Calculated properties

According to r2SCAN, the (0 1 0) surface plane of CaSiN2 (calcium silicon nitride) (Pna2_1, #33) has a γ_surf of 1.61 J m-2.